c-Si, C_Si defect, 0 charge state, T_d symmetry / PBEsol at r2SCAN's lattice / average distance between the defect C and its 4 neighbouring Si atoms in a supercell of 64 lattice sites sampled at a single k-point: 2.017 Å